DFT results

Calculations on P63/mmc Ti(0001) on Fm-3m Al(111) with r²SCAN+rVV10 yield a work of separation of 3.63 J m-2, a d_min (film–substrate) of 2.59 Å and a ΔΦ (Ti relative to Al) of 0.560 eV. With r²SCAN+rVV10, we obtain for the orthorhombic BiTaO4 (010)/foordite SnNb2O6 (100) interface a work of separation of 1.71 J m-2, a d_min (film–substrate) of 2.12 Å and an interface dipole (ID) of -1.54 eV. Calculations on the body-centered cubic Ta (110)/hexagonal AlN (10-10) interface with r²SCAN+rVV10 (remark: this method failed a lab check: work of separation) yield a work of separation of 2.85 J m-2. Calculations on Pm-3m PrHg(111) on P21/m MoTe2(001) with r²SCAN+rVV10 yield a work of separation of 1.26 J m-2, a d_min (film–substrate) of 2.99 Å and a ΔΦ (PrHg relative to MoTe2) of -2.06 eV. Calculations on the Mg impurity in Cu at T = 500 K with DFT (r2SCAN) yield an intergranular segregation free energy of -0.471 eV, a segregation energy at the most favorable site of -0.618 eV and a solute misfit volume of 5.38 Å^3. With r²SCAN+rVV10, we obtain for Pnma SrHfO3(010) on Pa-3 RuS2(100) a work of separation of 1.27 J m-2, a d_min (film–substrate) of 2.60 Å and an interface dipole (ID) of -0.339 eV. With a fit to the RPA's screening (on r²SCAN's bands), we obtain for wülfingite (zinc hydroxide) an inverse screening length μ of 1.32 Å⁻¹. Calculations on a-ZrO2 covered by In3Ti with DFT (r2SCAN) (remark: a learned potential made the glass; this method failed a lab check: effective work function on HfO₂) yield an EWF of 3.89 eV. With r²SCAN+rVV10, we obtain for Fd-3m HfW2(100) on Fm-3m ThN(100) a work of separation of 3.39 J m-2, a d_min (film–substrate) of 2.12 Å and a ΔΦ (HfW2 relative to ThN) of 1.81 eV. Calculations on the face-centered cubic Au (100)/tetragonal Ta2Se (001) interface with r²SCAN+rVV10 yield a work of separation of 0.873 J m-2, a d_min (film–substrate) of 2.65 Å and a ΔΦ (Au relative to Ta2Se) of 1.38 eV. Calculations on the cubic NaBr (100)/tetragonal BaZrN2 (001) interface, coincidence cell 2 with r²SCAN+rVV10 yield a work of separation of 0.295 J m-2, a d_min (film–substrate) of 2.50 Å and an interface dipole (ID) of 0.610 eV. Calculations on the orthorhombic YCrO3 (100)/orthorhombic YFeO3 (100) interface with r²SCAN+rVV10 yield a work of separation of 3.47 J m-2, a d_min (film–substrate) of 1.99 Å and an interface dipole (ID) of -0.00973 eV. Calculations on the PtS2/PdSe2 vdW heterojunction with r²SCAN+rVV10 with HSE06 band edges yield a conduction band discontinuity ΔEc (positive if higher in PtS2) of -0.451 eV. With r²SCAN+rVV10 with HSE06 band edges, we obtain for a tetragonal ZnF2 (110)/hexagonal ZnO (10-10) stack a valence band discontinuity ΔEv (positive if higher in ZnF2) of -1.65 eV and a conduction band discontinuity ΔEc (positive if higher in ZnF2) of 1.99 eV. With a dielectric-dependent hybrid+SOC, we obtain for the interface of β-(Al0.375Ga0.625)2O3 with β-AlIn0.5Ga0.5O3, pseudomorphic on β-Ga2O3(−201) a conduction band discontinuity ΔEc (positive if higher in β-AlIn0.5Ga0.5O3) of -0.271 eV, a computed energy gap of β-(Al0.375Ga0.625)2O3 of 5.73 eV and a computed energy gap of β-AlIn0.5Ga0.5O3 of 5.13 eV. With r²SCAN+rVV10 with HSE06 band edges, we obtain for a tetragonal InGaSb2 (100) [zincblende (110)]/SiC (110) [F-43m] stack a valence band discontinuity ΔEv (positive if higher in InGaSb2) of 1.50 eV and a conduction band discontinuity ΔEc (positive if higher in InGaSb2) of -0.616 eV. With r²SCAN+rVV10, we obtain for the tetragonal Sn (100)/tetragonal TaRu (101) interface, coincidence cell 3 a work of separation of 2.72 J m-2, a d_min (film–substrate) of 2.79 Å and a ΔΦ (Sn relative to TaRu) of -0.696 eV. With DFT (r2SCAN), we obtain for Hf3SnO8 (P-1) a net magnetization of 0.00 μ_B/atom. With HSE06+SOC, we obtain for the interface of ZnO with Mg0.125Cd0.25Zn0.625O, pseudomorphic on ZnO(0001) a conduction band discontinuity ΔEc (positive if higher in Mg0.125Cd0.25Zn0.625O) of -0.394 eV, a computed energy gap of ZnO of 2.47 eV and a computed energy gap of Mg0.125Cd0.25Zn0.625O of 2.05 eV. With r²SCAN+rVV10, we obtain for the 3C-Ag (111)/rhombohedral Ca2PI (0001) interface (remark: this method failed a lab check: work of separation) a work of separation of 0.299 J m-2. Calculations on the cubic ZnS (100)/orthorhombic Bi2GeO5 (100) interface with r²SCAN+rVV10 yield a work of separation of 1.48 J m-2, a d_min (film–substrate) of 1.98 Å and an interface dipole (ID) of 1.76 eV. With r²SCAN+rVV10, we obtain for P-6m2 MoP(10-10) on Cmcm CrB(111), fit 4 a work of separation of 3.01 J m-2, a d_min (film–substrate) of 1.91 Å and a ΔΦ (MoP relative to CrB) of 0.279 eV. With r²SCAN+rVV10, we obtain for C2/m TaAs2(20-1) on P-3m1 HfS2(0001) (remark: this method failed a lab check: work of separation) a work of separation of 0.355 J m-2. With r²SCAN+rVV10, we obtain for I4/mmm VNi3(101) on I41/a BaWO4(001), fit 3 a d_min (film–substrate) of 1.76 Å and an interface dipole (ID) of 0.362 eV.